DFT results

formula & space group & system & functional & remark & result \\
\hline
elementary step CH2CH* + * → CH2* + CH* on Mo(110) & - & - & rev-vdW-DF2 & this method missed its lab check; the barrier may be far too high, as the path may not begin at the reactant's lowest pose; only an estimate, as no saddle converged & activation barrier from the adsorbed reactant 0.94 eV \\
[MoO2(C6H5O2)(OH)(H2O)](aq) & - & distorted octahedral, singlet, ligand bound by 1 phenolic O and 1 phenolic OH, protonated at coordinated phenolic O; ligand, in any protonation state: catecholate & B3LYP-D4/C-PCM with no outer waters & - & O-H bond length of the most positive H 0.972 Å; zero-point energy 374.8 kJ/mol; coordination number of Mo 6 \\
hydroxylated monoclinic ZrO2(-111), with 4.5 bridging OH per nm², carrying the product of Mo(CO)6 → Mo(CO)5* + CO & - & reaction Mo(CO)5* + H2 → Mo(CO)4(H2)* + CO, A = 1.33 nm², P = 10 Pa & transition-state theory on rev-vdW-DF2//r²SCAN+rVV10 & not checked against measurements; the ligand could probably leave far faster unaided & log10 of the rate constant of the reaction from the adsorbed state in s⁻¹ (250 °C) 2.7 \\
β-Ga2O3 & C2/m & interstitial C, net spin 0 μB at charge 0 and 1 μB at charge -1, in a metastable form at charge 0 & r2SCAN & a lower electronic state was found; from an extrapolated curve; such values missed their lab check & relaxation energy (charge -1, from the geometry of charge 0) 4.71 eV \\
atomic O adsorbed on bare C54-TiSi2(001) & - & θ = 0.64 nm⁻² & RPBE & the thin slab distorts; the surface is metastable, as it has a lower form & shortest bond from adsorbate O to surface Ti 1.90 Å \\
a-InGaZnO4 (cooling rate 270 K/ps) & - & In atom (bonded to 5 O and 1 H; to 6 O without the defect; 1.97 Å from the defect) at an O vacancy holding one H (charge +1; as H on metal; the missing O was bonded to 2 In and 2 Ga; nearest metals Ga at 1.8 Å, In at 2.1 Å, Ga at 2.3 Å, In at 2.5 Å and In at 3.6 Å) & HSE06 on r²SCAN geometries & such values missed their lab check, which had only other elements; a learned potential made the glass & quadrupole coupling C_Q of ¹¹⁵In 112 MHz \\
*C2H5 → *CH3CH + *H over Pt(111) & - & - & harmonic transition-state theory on r²SCAN+rVV10//rev-vdW-DF2 & the same calculation in rev-vdW-DF2 missed its lab check on barriers & log10 of the forward rate constant in s⁻¹ (200 °C) 6.9; log10 of the forward rate constant in s⁻¹ (300 °C) 7.9; log10 of the forward rate constant in s⁻¹ (400 °C) 8.6; log10 of the backward rate constant in s⁻¹ (300 °C, per site at unit coverages) 6.0 \\
HfO2 in the tetragonal P42/nmc phase with 18.8% tin substitution on the cation sublattice & - & σ = 0, single SQS configuration, Hf26Sn6O64 & r²SCAN+rVV10 & not checked against measurements; the tetragonal cell is distorted, and is tetragonal only on average & shortest edge of the pseudocubic cell 5.054 Å; middle edge of the pseudocubic cell 5.070 Å; longest edge of the pseudocubic cell 5.243 Å \\
gas-phase ligand-exchange reaction TiBr4 + SiH2Cl2 → TiHBr3 + SiHBrCl2 & - & - & r²SCAN-D4//ωB97X-D3(BJ) & not checked against measurements; part of the path wasn't followed, so the barrier may be higher & transition-state enthalpy at 298 K (relative to the separated reactants, singlet path) 104.7 kJ/mol \\
face-centered cubic Ag & - & interstitial H, in the lowest-lying minimum on its diffusion path & RPBE & a rival form or path lies close; the same calculation in PBEsol missed its lab check & relaxation volume 3.4 Å³ \\
the reaction MoO2Br2* → MoOBr2* + O* on Si-terminated Mo3Si(110) & - & - & harmonic transition-state theory on rev-vdW-DF2 & this method missed its lab check on barriers; it probably has a faster way to split & log10 of the forward rate constant in s⁻¹ (200 °C) 5.3; log10 of the forward rate constant in s⁻¹ (300 °C) 6.7; log10 of the forward rate constant in s⁻¹ (400 °C) 7.7; log10 of the backward rate constant in s⁻¹ (300 °C, per site at unit coverages) 6.8; log10 of the reaction probability per collision from the gas (300 °C) 0.0 \\
reaction 1/2 [RhCl(CO)2]2(g) + 1/6 (CH3)2NNH2(g) → Rh(s) + 1/3 HCN(g) + 2 CO(g) + HCl(g) & - & - & ωB97M(2) with measured sublimation enthalpies & the same calculation in ωB97M-V missed its lab check & reaction enthalpy at 298 K 1.43 eV \\